Q: What does PET-OMat-S (machine-learned potential) give for In5AsAlP7 (R3m, #160) (-1% biaxial strain in the (0001) plane)?
A: The strain energy is 2.107 meV/atom and the mean in-plane stress σ∥ (positive = tensile) is -1.347 GPa.

Task: estimate the DFT-r2SCAN result for dolomite (MgCaC2O6) (-0.8% uniaxial strain along [11-20]).
Answer: strain energy 0.317 meV/atom and σ_uniaxial (tensile > 0) -1.188 GPa

Task: estimate the BEEF-vdW result for hexagonal Ge2Sb2Te5 (+3% shear strain between [1-100] and [0001]).
Answer: strain energy 1.051 meV/atom and shearing stress (τ) 0.324 GPa

Task: estimate the rev-vdW-DF2 result for TlGaSSe (P63mc) (+3.6% uniaxial strain along [11-20]).
Answer: strain energy 5.367 meV/atom and σ_uniaxial (tensile > 0) 1.801 GPa

Q: What does PET-OMat-S (machine-learned potential) give for calcium ferrite-type Al2CaO4 (-1.5% biaxial strain in the (001) plane)?
A: The strain energy is 5.209 meV/atom and the mean in-plane stress σ∥ (positive = tensile) is -5.860 GPa.

Q: What does DFT (LDA) give for TiS3 (P2_1/m, #11) (+1.8% shear strain between [100] and [010])?
A: The strain energy is 0.473 meV/atom and the shearing stress (τ) is 0.501 GPa.

Task: estimate the PET-MAD-S 1.6 (machine-learned potential) result for Ni3CuBa2P8 (P-4m2, #115) (-3.6% uniaxial strain along [110]).
Answer: strain energy 9.201 meV/atom and σ_uniaxial (tensile > 0) -4.474 GPa

Task: estimate the GFN1-xTB (tight binding) result for ordered GaP0.5As0.5 (Cm, #8) (+3% biaxial strain in the (010) plane, other dimensions held).
Answer: strain energy 17.98 meV/atom and mean in-plane stress σ∥ (positive = tensile) 3.887 GPa

Q: What does DFT-PBEsol give for AgRu5MoW (Amm2, #38) (+1.6% biaxial strain in the (001) plane)?
A: The strain energy is 11.75 meV/atom and the mean in-plane stress σ∥ (positive = tensile) is 8.399 GPa.

Q: What does DFT-PBEsol give for InFe4Ti (F-43m, #216) (+2.4% biaxial strain in the (111) plane, other dimensions held) (remark: doubtful)?
A: The strain energy is 17.58 meV/atom and the mean in-plane stress σ∥ (positive = tensile) is 8.795 GPa.

Q: What does SevenNet-l3i5 (machine-learned potential) give for Nb2V2PdIn (Cmm2) (-2.4% uniaxial strain along [010]) (remark: doubtful: it relaxed to a cell whose proportions differ from the given one's by over 8%)?
A: The strain energy is 2.861 meV/atom and the σ_uniaxial (tensile > 0) is -2.252 GPa.

Q: What does DFT-PBEsol give for SnTiMg4O8 (P-1, #2) (-1.5% biaxial strain in the (001) plane, other dimensions held)?
A: The strain energy is 6.235 meV/atom and the mean in-plane stress σ∥ (positive = tensile) is -5.254 GPa.

Task: estimate the DFT-PBEsol result for Fe2Si (P-3m1, #164) (+1% biaxial strain in the (0001) plane).
Answer: strain energy 3.378 meV/atom and mean in-plane stress σ∥ (positive = tensile) 5.316 GPa

Task: estimate the SevenNet-l3i5 (machine-learned potential) result for MnCo7 (Fm-3m) (+1% biaxial strain in the (001) plane).
Answer: strain energy 0.964 meV/atom and mean in-plane stress σ∥ (positive = tensile) 1.427 GPa

Task: estimate the DFT-r2SCAN result for SnSiGeO6 (P1, #1) (+1.6% biaxial strain in the (010) plane).
Answer: strain energy 0.890 meV/atom and mean in-plane stress σ∥ (positive = tensile) 0.896 GPa

Q: What does PET-OMat-S (machine-learned potential) give for Cu3AsTe4 (Pmn2_1, #31) (+0.75% biaxial strain in the (001) plane)?
A: The strain energy is 0.809 meV/atom and the mean in-plane stress σ∥ (positive = tensile) is 0.639 GPa.

Task: estimate the PET-OMat-S (machine-learned potential) result for PdCo2CrN (P4/mmm, #123) (+2.4% uniaxial strain along [001], other dimensions held).
Answer: strain energy 4.832 meV/atom and σ_uniaxial (tensile > 0) 5.446 GPa

Task: estimate the PET-MAD-S 1.6 (machine-learned potential) result for Pb3Si3N8 (P-6, #174) (-0.8% biaxial strain in the (0001) plane).
Answer: strain energy 1.198 meV/atom and mean in-plane stress σ∥ (positive = tensile) -1.774 GPa

Q: What does DFT-PBEsol give for Sn2InAg9 (P-6m2, #187) (+3% biaxial strain in the (0001) plane, other dimensions held) (remark: doubtful)?
A: The strain energy is 19.22 meV/atom.

Q: What does SevenNet-0 (machine-learned potential) give for Hg2Cs2Br2I3Cl (Pm, #6) (-1.6% uniaxial strain along [001]) (remark: doubtful: it relaxed to a cell whose proportions differ from the given one's by over 8%)?
A: The strain energy is 0.140 meV/atom and the σ_uniaxial (tensile > 0) is -0.058 GPa.

Q: What does PET-OMAD-S (machine-learned potential) give for Ir2SbAsS2 (P2_1, #4) (+6.75% shear strain between [100] and [010])?
A: The strain energy is 19.66 meV/atom and the shearing stress (τ) is 5.486 GPa.

Q: What does MACE-MPA-0 (machine-learned potential) give for W5MoNb (Cm, #8) (+3% biaxial strain in the (001) plane)?
A: The strain energy is 41.31 meV/atom and the mean in-plane stress σ∥ (positive = tensile) is 13.10 GPa.

Q: What does MACE-MPA-0 (machine-learned potential) give for Ag4Y4Se3STe4 (Pm, #6) (+1.8% shear strain between [001] and [010])?
A: The strain energy is 0.456 meV/atom and the shearing stress (τ) is 0.296 GPa.

Task: estimate the PET-MAD-S 1.6+D3(BJ) (machine-learned potential) result for GaSc2F9 (P-3m1, #164) (-1.2% uniaxial strain along [0001]).
Answer: strain energy 0.434 meV/atom and σ_uniaxial (tensile > 0) -0.738 GPa